Crystal  Symmetry  Functional  Calculated max. energy gap near EF [eV]  Calculated occupied-unoccupied gap [eV]
Si₂GeN₄  P2₁/m  HSE06@PBE  5.229  5.229